ordered In0.25Ga0.25Al0.5N (C2/m), at 5 GPa / r2SCAN / lattice constant a 9.951 Å / lattice constant b 2.979 Å / lattice constant c 5.196 Å / density 6.447 g/cm³ / mean distance to the nearest neighbour 2.043 Å / shortest distance from Ga to its first shell of neighbours 2.135 Å
MoSbBi (I4/mmm) / rVV10 / lattice constant a 3.292 Å / lattice constant c 29.30 Å / density 8.925 g/cm³ / mean distance to the nearest neighbour 2.926 Å / shortest distance from Bi to its first shell of neighbours 3.116 Å / longest distance from Bi to its first shell of neighbours 3.292 Å
TaPt2 (Immm), at 3 GPa / r2SCAN / lattice constant a 2.823 Å / lattice constant b 3.908 Å / lattice constant c 8.502 Å / density 20.23 g/cm³ / mean distance to the nearest neighbour 2.783 Å / shortest distance from Ta to its first shell of neighbours 2.783 Å
NaScAg2Cl6 (R3) / r2SCAN / lattice constant a 6.770 Å / lattice constant c 18.09 Å / density 3.445 g/cm³ / mean distance to the nearest neighbour 2.554 Å / shortest distance from Ag to its first shell of neighbours 2.636 Å / longest distance from Ag to its first shell of neighbours 2.949 Å
GaAlNAs (Pmn2_1) / r2SCAN / lattice constant a 3.514 Å / lattice constant b 7.302 Å / lattice constant c 4.864 Å / density 4.940 g/cm³ / mean distance to the nearest neighbour 2.052 Å / mean distance from Al to its 3 nearest neighbours 1.981 Å
B19 MoRh (Pmma) / PBEsol / lattice constant a 4.387 Å / lattice constant b 2.719 Å / lattice constant c 4.781 Å / density 11.58 g/cm³ / mean distance to the nearest neighbour 2.687 Å
α-rhombohedral elemental boron, +1.5% uniaxial strain along [11-20] / r2SCAN / lattice constant a 4.903 Å / lattice constant c 12.51 Å / density 2.460 g/cm³ / mean distance to the nearest neighbour 1.721 Å / shortest distance from B to its first shell of neighbours 1.668 Å / longest distance from B to its first shell of neighbours 2.075 Å; vs experimental value: unstrained B (α-rhombohedral, R-3m): a = 4.908, c = 12.567 Å, density = 2.45 g/cm³
tetragonal PbTiO3 (P4mm) / r2SCAN / lattice constant a 3.868 Å / density 7.718 g/cm³ / mean distance to the nearest neighbour 1.994 Å / mean distance from Pb to its 8 nearest neighbours 2.649 Å; vs experimental value: a = 3.902, c = 4.147 Å (tetragonal), density = 7.9 g/cm³ (single crystal)
ZrRu3C (Pm-3m) / r2SCAN / lattice constant a 4.072 Å / density 9.995 g/cm³ / mean distance to the nearest neighbour 2.205 Å
ordered Sc0.5In0.5N (R-3m) / PBEsol / lattice constant a 3.235 Å / lattice constant c 31.40 Å / density 6.575 g/cm³ / mean distance to the nearest neighbour 2.266 Å / shortest distance from Sc to its first shell of neighbours 2.233 Å / longest distance from Sc to its first shell of neighbours 2.265 Å
MgAuZn2Se4 (I-42m), +1.2% biaxial strain in the (001) plane / r2SCAN / lattice constant a 5.698 Å / lattice constant c 12.05 Å / density 5.672 g/cm³ / mean distance to the nearest neighbour 2.485 Å / shortest distance from Zn to its first shell of neighbours 2.455 Å / longest distance from Zn to its first shell of neighbours 2.455 Å
ordered In0.75Ga0.25P0.5As0.5 (Cm) / r2SCAN / lattice constant a 13.83 Å / lattice constant b 4.168 Å / lattice constant c 7.218 Å / density 5.070 g/cm³ / mean distance to the nearest neighbour 2.486 Å / β of the conventional cell 99.88 °
full-Heusler Co2FeAl, -0.75% uniaxial strain along [111] / r2SCAN / lattice constant a 5.650 Å / density 7.391 g/cm³ / mean distance to the nearest neighbour 2.432 Å / shortest distance from Al to its first shell of neighbours 2.433 Å / longest distance from Al to its first shell of neighbours 2.451 Å / mean transverse strain 0.142 %; vs experimental value: unstrained Co2FeAl (Fm-3m): a = 5.73 Å (bulk)
ordered BaS0.25Se0.75 (Pmmm) / r2SCAN / lattice constant a 4.659 Å / lattice constant b 6.597 Å / lattice constant c 9.325 Å / density 4.741 g/cm³ / mean distance to the nearest neighbour 3.275 Å
Ca2RuNiGe2 (P-4m2) / r2SCAN / lattice constant a 4.109 Å / lattice constant c 6.956 Å / density 5.447 g/cm³ / mean distance to the nearest neighbour 2.653 Å
ordered Ca2ZnSb0.5As0.5Bi (Cm) / r2SCAN / lattice constant a 17.23 Å / lattice constant b 4.496 Å / lattice constant c 7.119 Å / density 5.454 g/cm³ / mean distance to the nearest neighbour 2.868 Å / β of the conventional cell 90.19 °